DFT results

| compound | system | functional | remark | Ea of the reverse step, with the products adsorbed apart as the reference [eV] |
|---|---|---|---|---|
| bond-breaking step MoOF4* → MoOF3* + F* on oxygen-precovered molybdenum (110), 10.7 O nm⁻² | A = 1.12 nm² | r²SCAN+rVV10//rev-vdW-DF2 | the same calculation in rev-vdW-DF2 missed its lab check on clean surfaces' barriers; the layer rearranges into a higher form than its reference, and a lower one may exist; the layer has a lower arrangement that the search missed | 1.37 |